Simulation summary

At the r²SCAN level, B in an interstitial position (B_i) in Si (silicon) (net magnetization 1 μB (q = 0), 0 μB (q = -1)) (remark: one charge is never the lowest (negative U)) shows an offset ΔQ of the potential energy curve minima for charge states 0 and -1 of 2.00 amu^½ Å and a maximum atomic displacement between charge states 0 and -1 of 0.24 Å.
At the r²SCAN level, B in an interstitial position (B_i) in monoclinic hafnia (net spin moment: 1 μB for charge -2, 0 μB for charge -3, metastable defect configuration for charge -2) (remark: one charge is never the lowest (negative U)) shows an offset ΔQ of the potential energy curve minima for charge states -2 and -3 of 2.65 amu^½ Å and a maximum atomic displacement between charge states -2 and -3 of 0.21 Å.
At the HSE level, Hf on Si's site in β-Si3N4 in P63/m (net spin 1 μB at charge -1 and 0 μB at charge -2) shows an offset ΔQ of the potential energy curve minima for charge states -1 and -2 of 2.26 amu^½ Å and a maximum atomic displacement between charge states -1 and -2 of 0.22 Å.
According to DD-r2SCAN, the H-Ga pair (H_i–Ga_Si) in α-quartz silica (net spin moment: 1 μB for charge -1, 0 μB for charge -2, metastable defect configuration for charge -2) (remark: it has rearranged away from the named sites; one charge is never the lowest (negative U); the pair isn't bound at some charges) has an offset ΔQ of the potential energy curve minima for charge states -1 and -2 of 7.66 amu^½ Å and a maximum atomic displacement between charge states -1 and -2 of 0.56 Å.
According to DD-r2SCAN, the Si-Cd pair (Si_Ga–Cd_Ga) in GaN (gallium nitride) (net magnetization 1 μB (q = +1), 0 μB (q = 0)) has an offset ΔQ of the potential energy curve minima for charge states +1 and 0 of 1.57 amu^½ Å and a maximum atomic displacement between charge states +1 and 0 of 0.09 Å.